DFT results

Calculations on a C atom (in a molecule with no bond to the surface; bonded to 2 H and 2 C; one of 2 alike) of intact adsorbed 3-hexyne on (101) surface of α-cristobalite SiO2 bearing 2.4 trimethylsiloxy and 2.4 OH groups per square nanometer (coverage 0.61 × 10¹⁴ cm⁻²) with r2SCAN ΔSCF on r2SCAN+rVV10 geometries (remark: not checked against measurements; one of several forms of this termination; at best metastable, as a reacted form is lower) yield a core-level C 1s binding-energy shift (relative to C bonded to 2 H and 2 C in gaseous hexyne) of -0.65 eV, an initial-state part of the C 1s shift (relative to C bonded to 2 H and 2 C in gaseous hexyne) of 0.22 eV and a final-state (screening) part of the C 1s shift (relative to C bonded to 2 H and 2 C in gaseous hexyne) of -0.87 eV.